When Sc8HfB12N2F in P-3m1 is calculated with DFT (r2SCAN), the net spin moment is 0.00 μB/atom.
When Zn7Ga2 in P-31m is calculated with DFT (r2SCAN), the net spin moment is 0.00 μB/atom.
When TiTa6V12WS38 in P3 is calculated with DFT (r2SCAN) (remark: the magnetic order is undecided), the net spin moment is 0.32 μB/atom.
When Mg4Hg2O3 in P-3m1 is calculated with DFT (r2SCAN), the net spin moment is 0.00 μB/atom.
We ran DFT (r2SCAN) on LiRh4In3Ga2 in Cmmm and found that its net spin moment is 0.00 μB/atom.
We ran DFT (r2SCAN) on Zr2Cu2As3 in P6_3/mmc and found that its net spin moment is 0.00 μB/atom.
We ran DFT (r2SCAN) on Y2Tc2O7 in Fd-3m and found that its net spin moment is 0.00 μB/atom.
When Ba2ZrSe2S2 in I4/mmm is calculated with DFT (r2SCAN), the net spin moment is 0.00 μB/atom.
When YThC2As in Cmcm is calculated with DFT (r2SCAN), the net spin moment is 0.00 μB/atom.
We ran r²SCAN+U+rVV10 on Y2Mo2O7 in I4_1/a and found that its net spin moment is 0.36 μB/atom.
When WMoAs4Te4 in Pmma is calculated with optB86b-vdW, the net spin moment is 0.00 μB/atom.
We ran DFT (r2SCAN) on Co13Ni16 in I-43m and found that its net spin moment is 1.22 μB/atom.
We ran DFT (r2SCAN) on KSn2Ge3 in Amm2 and found that its net spin moment is 0.00 μB/atom.
When OsSb2Se in P2_1/c is calculated with DFT (PBEsol), the net spin moment is 0.00 μB/atom.
We ran r²SCAN+U on CaCdFeGaO5 in P2_12_12_1 and found that its net spin moment is 0.00 μB/atom.
When W9FeAl in P4/nmm is calculated with DFT (r2SCAN), the net spin moment is 0.00 μB/atom.
We ran DFT (r2SCAN) on CuAs in P6_3/mmc and found that its net spin moment is 0.00 μB/atom.
When TaNiRh in I4mm is calculated with DFT (r2SCAN), the net spin moment is 0.00 μB/atom.
When Cs2H(NH2) in Pnna is calculated with hybrid DFT (HSE06), the net spin moment is 0.00 μB/atom.
When Ag2GeS3 in Pnnm is calculated with r²SCAN+rVV10, the net spin moment is 0.00 μB/atom.
We ran DFT (r2SCAN) on BaMg3Ga2Ge2O10ClF in P2_1 and found that its net spin moment is 0.00 μB/atom.
We ran HSEsol on Mg8TiCd8Sn15P32 in P-4 and found that its net spin moment is 0.00 μB/atom.
We ran DFT (r2SCAN) on Ni4Al3Si in R-3m and found that its net spin moment is 0.00 μB/atom.
We ran r²SCANh on K2Na2Bi2Si2O7(CO3)2 in C2 and found that its net spin moment is 0.00 μB/atom.